Calculated properties

compound & space group & case & functional & bulk modulus [GPa] \\
\hline
InPdNiY & F-43m & - & r2SCAN & 112 \\
CaKSiB7 & Pmc2_1 & - & r2SCAN & 122 \\
Au3Y2Si & Cm & - & r2SCAN & 110 \\
VSiB & Cmcm & - & r2SCAN & 239 \\
In4Pt3K & P4/mmm & - & r2SCAN & 87 \\
SrNiAs & P-6m2 & - & r2SCAN & 75 \\
Mo3Se4 & R-3 & without spin polarization & r2SCAN & 33 \\
CuCrSe2 & R3m & - & r2SCAN & 83 \\
Ir7Lu & Fm-3m & - & PBE & 285 \\
BiGdF6 & Pmc2_1 & - & r2SCAN & 118 \\
MgV2O6 & C2/c & - & r2SCAN & 60 \\
ScCN2Cl & Pmma & - & r2SCAN & 33 \\
Lu2Cr4Al3C3 & C2/m & - & r2SCAN & 145 \\
fcc RuH & - & - & PBE & 276 \\
FeSb2O6 & P1 & - & r2SCAN+U & 149 \\
Nb7Sb & Im-3m & - & PBE & 171 \\
Mg2TiB6 & P6/mmm & - & PBE & 179 \\
TiTa & Pm-3m & - & PBE & 148 \\
TaTi2 & P6/mmm & - & r2SCAN & 137 \\
Zn3Cu4 & R-3m & - & r2SCAN & 139 \\
LiBF4 & P-42m & - & r2SCAN+rVV10 & 23 \\
Sn2PdEu & Cmcm & - & r2SCAN & 61 \\
Hg3NaO3Cl & R-3 & - & r2SCAN+rVV10 & 33 \\
RhPd3PtZn5 & R3m & - & r2SCAN & 176 \\